Calculated properties

compound  space group  method  DOS near EF (about ±0.2 eV) [states/eV per atom]  mean magnitude of the group velocity on the Fermi surface [10⁵ m/s]  Hill-averaged shear modulus GH [GPa]  E_VRH [GPa]  elastic modulus C11 [GPa]  elastic modulus C12 [GPa]
TaAgCuAl  P4mm, no. 99  DFT-PBEsol  0.296  6.457  70.30  183.4  266.9  94.16